{"formula": "Σ85 (11 7 0)[001] symmetric tilt grain boundary in bcc W", "xc": "RPBE", "remark": "the same calculation in r2SCAN missed its lab check", "GB energy [J/m²]": 2.422}
{"formula": "CF/α-cristobalite SiO2(101), single-silanol density 4.9 nm⁻²", "case": "0.61 intact molecules per nm²", "xc": "r2SCAN+rVV10", "remark": "at best metastable, as a reacted form is lower in r2SCAN+rVV10", "shortest adsorbate–surface C–O distance [Å]": 2.02, "largest Δd(C-F) on adsorption [Å]": 0.017}
{"formula": "diamond cubic Si", "sg": "Fd-3m", "case": "Al_Si", "xc": "hybrid DFT (HSE06)", "shortest Al–Si bond length, q = 0 [Å]": 2.40, "aluminum displacement from the lattice site in the 0 charge state [Å]": 0.01}
{"formula": "low-density amorphous InGaZnO4 (5.53 g/cm³)", "case": "Ga atom (bonded to 4 O; 3.51 Å from the defect) at interstitial H (charge -1; as H on metal; nearest metals In at 1.7 Å, Ga at 2.9 Å, In at 2.9 Å, Ga at 3.4 Å and Ga at 3.5 Å)", "xc": "HSE06 on r2SCAN geometries", "remark": "such values missed their lab check; a learned potential made the glass; usually not the lowest form at this charge; includes a lasting rearrangement of the glass", "⁷¹Ga quadrupolar coupling constant C_Q [MHz]": 19.1}